Calculations on Pb₂Cd₂SSe₃ (Pm, #6) (strained +3.6% in shear between [001] and [010]) with DD-RSH-CAM yield a calculated min. direct gap of 1.079 eV.